Calculated properties

crystal  case  functional  isotropic ¹³C hyperfine coupling a [MHz]  axial ¹³C hyperfine coupling b (A∥ = a + 2b) [MHz]  net spin on the atom (in its Voronoi cell) [electrons]
4H-SiC  complex formed by the H interstitial and the N interstitial, 4H polytype, charge +1, spin 1/2, about Cs symmetry, nucleus: C with 4 Si at 1.85 to 1.91 Å, 3.73 Å from the atom with the most spin, mean of 2 alike  DD-PBE0 on HSE06 geometries  15.6  4.86  0.044